Calculated properties

TiCl4 on hydroxylated α-Al2O3 (1-102) with 4.1 on-top OH and 4.1 bridging OH groups per nm², 0.82 intact molecules per nm² by ωB97M-V//r2SCAN+rVV10 (remark: not checked against measurements; a bond of the surface opens) → energy of adsorption, negative when adsorption is favorable -2.67 eV
MeSO3H adsorbed on α-cristobalite SiO2(101) with 4.9 single silanols per nm², 0.61 intact molecules per nm² by ωB97M-V//r2SCAN+rVV10 (remark: the same calculation in r2SCAN+rVV10 missed its lab check) → energy of adsorption, negative when adsorption is favorable -0.97 eV
CH3CH2I adsorbed on Mo(110) with a precoverage of 2.9 (CH3)3CN nm⁻², lateral cell area: 1.75 nm² by rev-vdW-DF2 (remark: this method missed its lab check on clean surfaces) → Ead (negative = bound) -0.98 eV
dimethylaluminum chloride (DMAC) adsorbed on H-terminated Si(111) with one H per outermost Si atom, 0.87 intact molecules per nm² by r2SCAN+rVV10 (remark: not checked against measurements; counts from the monomer, though the vapour can be largely dimers) → energy of adsorption, negative when adsorption is favorable -0.44 eV
InMe3 adsorbed on hydroxylated monoclinic HfO2(-111), with 2.3 terminal OH and 2.3 bridging OH per nm², 0.76 intact molecules per nm² by rev-vdW-DF2//r2SCAN+rVV10 (remark: not checked against measurements) → energy of adsorption, negative when adsorption is favorable -0.96 eV
O3 on Cl/Rh(111) at an Cl precoverage of 6.0 atoms/nm², lateral cell area: 1.01 nm² by optB88-vdW//rev-vdW-DF2 (remark: the same calculation in rev-vdW-DF2 missed its lab check on clean surfaces; an adsorbed state may be short-lived; it may split as it lands) → Ead (negative = bound) -2.31 eV
F(ads) on Ir(111) predosed with F to 11.6 atoms per nm², lateral cell area: 1.03 nm² by RPBE//rev-vdW-DF2 (remark: the same calculation in rev-vdW-DF2 missed its lab check on clean surfaces) → Ead (negative = bound) -2.95 eV, change in E_ads with respect to the pristine surface (positive = less strongly bound) 0.24 eV
NH2/anatase-TiO2(101), clean surface, 0.86 intact molecules per nm² by ωB97M-V//r2SCAN+rVV10 (remark: not checked against measurements) → energy of adsorption, negative when adsorption is favorable -1.07 eV
PF3 on Al/Co-terminated CoAl(110) by RPBE//rev-vdW-DF2 (remark: the same calculation in rev-vdW-DF2 missed its lab check) → Ead (negative = bound) -1.34 eV, energy of formation from HF(g), PH3(g) and H2(g) -2.36 eV
CH2NH adsorbed on Co/Si-terminated CoSi2(110) by RPBE//rev-vdW-DF2 (remark: the same calculation in rev-vdW-DF2 missed its lab check) → Ead (negative = bound) -1.32 eV, energy of formation from CH4(g), NH3(g) and H2(g) 1.14 eV
AlEt3 adsorbed on β-Si3N4(0001) with 6.0 NH2 and 6.0 NH per nm², 0.67 intact molecules per nm² by rev-vdW-DF2//r2SCAN+rVV10 (remark: not checked against measurements; counts from the monomer, though the vapour can be largely dimers) → energy of adsorption, negative when adsorption is favorable -1.42 eV
HCl adsorption complex on hydroxylated m-ZrO2(-111) (2.3 terminal OH/nm², 2.3 bridging OH/nm², 2.3 H2O/nm²), 0.75 intact molecules per nm² by RPBE-D3//r2SCAN+rVV10 (remark: not checked against measurements; at best metastable, as a reacted form is lower in r2SCAN+rVV10) → energy of adsorption, negative when adsorption is favorable -0.39 eV
Ru(dmbd)(CO)3 adsorbed on Ru(0001) precovered with 3.8 NH per nm², 1.59 nm² cell, dmbd: 2,3-dimethylbutadiene by optB88-vdW//rev-vdW-DF2 (remark: the same calculation in rev-vdW-DF2 missed its lab check on clean surfaces) → Ead (negative = bound) -2.99 eV
NF3 adsorbed on bare Cu(111), coverage 1.14 per nm², intact by r2SCAN+rVV10 (remark: this method missed its lab check; at best metastable, as a reacted form is lower in r2SCAN+rVV10) → energy of adsorption, negative when adsorption is favorable -0.22 eV